Simulation summary

Compound & Space group & System & Theory & Remark & Result \\
\hline
silicon dioxide & P3_121, No. 152 & low-quartz structure, tension ∥ [10-1-1], all other σ_ij = 0 & DFT (r2SCAN) & the indices depend on the axes' setting, which may be turned 180° about c from the usual one; past the peak, where the crystal may have given way & lateral strain in the [-12-10] direction at 5% elongation 1.8 % \\
silicon & Fd-3m, No. 227 & periodically ordered alloy containing 1 Se_Si per 16 Si lattice sites, charge-neutral Si15Se cell with F-43m symmetry, under [111] uniaxial tensile stress, remaining stresses zero & DFT (r2SCAN) & - & lateral strain normal to both the tensile axis and [1-10] at 1% elongation -0.3 %; lateral strain normal to both the tensile axis and [1-10] at 2.5% elongation -0.7 %; lateral strain normal to both the tensile axis and [1-10] at 3.1% elongation -0.8 %; lateral strain normal to both the tensile axis and [1-10] at 3.8% elongation -0.9 %; lateral strain normal to both the tensile axis and [1-10] at 4.1% elongation -1.0 % \\
indium(III) phosphide & F-43m, No. 216 & [110] tensile deformation with full transverse and shear relaxation & DFT (r2SCAN) & - & lateral strain in the [001] direction at 15% elongation -9.4 %; lateral strain in the [001] direction at 17.5% elongation -11.2 %; lateral strain in the [001] direction at 20% elongation -13.2 %; lateral strain in the [001] direction at 22.5% elongation -15.2 %; lateral strain in the [001] direction at 24.1% elongation -16.8 %; lateral strain in the [001] direction at 25% elongation -17.9 % \\
lithium tantalate & R3c, No. 161 & LiNbO3 structure, under uniaxial tensile stress along [2-1-10] & DFT (r2SCAN) & - & lateral strain in the [01-10] direction at 10% elongation -0.3 %; lateral strain in the [01-10] direction at 12.5% elongation -0.3 %; lateral strain in the [01-10] direction at 15% elongation -0.4 % \\